Simulation summary

Calculations on the neutral $\mathrm{V_{H}}$ defect in tetragonal Ca$_2$AsH (space group P4/mmm, tetragonal) (32-site supercell, all Δμ = 0 relative to the elemental phases) with PBEsol+D3(BJ) (remark: doubtful: it includes the strain energy of another functional's geometry) yield a formation energy of 1.87 eV.